First-principles data

reduced-density amorphous InGaZnO4 (ρ = 5.53 g cm⁻³), O atom (bonded to 2 In and 1 Zn at 1.91 to 2.08 Å), melt-quench model no. 2, without defects by HSE06 on r²SCAN geometries (remark: such values missed their lab check; a learned potential made the glass) -> ¹⁷O NMR quadrupolar coupling parameter C_Q 4.94 MHz
Si(110), with one H on each top Si atom, recoil ejection of SiH from the surface, kick 25° from the outward normal at a random open azimuth to the group SiH as a whole, which has 3 Si-Si bonds to the surface and whose Si lies 1.22 Å below the highest atom, 1.25 nm² cell at 0 K by r2SCAN -> mean length of its Si-Si bonds to the surface (before the kick) 2.34 Å, Si-H bond length within the group (before the kick) 1.49 Å, net charge of the group from Bader analysis before the impulse -0.07 e
aqueous [FeCl(OH)(H2O)4], octahedral, quintet by B3LYP-D4/C-PCM with no outer waters -> Fe–Cl bond distance 2.440 Å, Fe–OH distance 1.951 Å, shortest Fe–O(water) distance 2.253 Å, longest Fe–OH2 bond length 2.294 Å
wurtzite Al0.75Sc0.25N alloyed with Ga at 8.33% of the cation sites, film orientation (0001), -2% biaxial strain, Al32Sc12Ga4N48 simulation cell, one quasi-random structure by LDA (remark: the same calculation in r2SCAN+rVV10 missed its lab check) -> electromechanical coupling coefficient k_t² 8.7 %
gas-phase reaction YCp2(OSiMe3) → YCp2 + OSiMe3 by a collision-limit estimate on r²SCAN-D4//PBE0-D3(BJ) (remark: not checked against measurements) -> upper limit of log10 k∞ (k∞ in s⁻¹) at 200 °C -39.9, upper limit of log10 k∞ (k∞ in s⁻¹) at 300 °C -29.5, upper limit of log10 k∞ (k∞ in s⁻¹) at 400 °C -22.2
initially unpassivated RuAl(110) with fluorine adsorbed to an areal density of 23.9 atoms/nm², A = 1.00 nm² per surface cell by r²SCAN+rVV10 (remark: a rebuilt layer, which a real surface needn't reach; from a provisional projection; r2SCAN+rVV10's magnetism here may be an artefact) -> average ICOHP of the F-Al bonds for added F coordinated to 2 Al -5.21 eV, ICOBI bond index of the F–Al bonds, averaged over added F with Al coordination number 2 0.38
H interstitial near the amorphous Al2O3/amorphous InGa3Zn2O8 interface, within amorphous InGa3Zn2O8, 1.3 Å off interface 2, attached to 1 O in charge state q = +1, to 1 Ga and 1 In in charge state q = -1 by TASK (remark: one site in one model; not converged with the cell's size; its depth differs with its charge; the same calculation in HSE06 missed its lab check) -> effective electron correlation energy, U_eff, of the defect in charge state 0 -3.64 eV
F⁻-induced Hf–O bond scission in the HfO2 model cluster Hf(OH)3-OHf(OH)3 in water, 1 further explicit water, etchant at 1 mol/L, a path on which the metal first binds the new group by LC-ωPBE-D3(BJ)/SMD//B3LYP-D4 (remark: this method missed its lab check; the change with temperature is unreliable; the metal has fewer neighbors than in many solids, so may react far more easily than its film; the metal may hold too few waters; with so few waters the separated reactants lie too high, so the etchant seems too reactive; ωB97M-V's barriers on metals are below measured ones; forms with a further bridge, which can be much lower, were left out) -> log10 of the pseudo-first-order Eyring rate constant per bond in s⁻¹ at 80 °C and 1 mol/L etchant 3.2